Calculations on Ge-site Co impurity at the 30-degree Shockley partial dislocation in Ge [Fd-3m] (Burgers vector 1/6⟨112⟩, line along ⟨110⟩, glide plane (111), core structure: glide set, with its core atoms paired along the line, one defect per 16.1 Å of line) with r²SCAN yield a shortest interatomic distance from Co in the bulk crystal (charge state -2) of 2.32 angstrom, a net charge on the cobalt atom from Löwdin population analysis, for the bulk defect with total charge -2 of 0.74 e and a m_Hirshfeld(Co) in the bulk, q = -2 of 1.98 μB.

Calculations on the reaction 21/13 Al3Ta(s) + Al(C2H5)3(g) → 19/13 Al4C3(s) + 21/13 TaC(s) + 15/2 H2(g) with rev-vdW-DF2 (remark: this method missed its lab check, putting depositions too far uphill) yield a ΔE_elec of reaction of -0.41 eV, a thermodynamic driving force as ΔG of reaction at 200 °C, each gas at 1 bar of -5.11 eV, a thermodynamic driving force as ΔG of reaction at 300 °C, each gas at 1 bar of -5.76 eV and a thermodynamic driving force as ΔG of reaction at 400 °C, each gas at 1 bar of -6.42 eV.

With GGA-PBEsol, we obtain for the band of the O-H stretch of hydrogen-bonded OH bonded to two Al (the higher in wavenumber of 2 such; one mode per cell) at the reacting site after the step O-H* + MoCl5 → O-MoCl4* + HCl on α-Al2O3(0001) (hydroxylated, bridging OH: 15.3 nm⁻²) (1.4 nm² cell) (remark: such values missed their lab check in r2SCAN+rVV10; the product may have lower forms) a harmonic wavenumber of 3430 1/cm.

With r²SCAN, we obtain for an O atom (bonded to 1 In and 2 Ga at 1.83 to 2.44 Å) in amorphous indium gallium oxide with an atomic In:Ga ratio of 1:2 (defect-free, quenched sample 2) (remark: such values missed their lab check; a learned potential made the glass) a C_Q(¹⁷O) of 4.62 MHz and an asymmetry parameter η of the electric field gradient tensor of 0.54.